With DFT-r2SCAN, we obtain for tetragonal B1 Cu2 S4 Sr1 (space group I-42m, tetragonal) a formation energy of -0.91 eV atom⁻¹.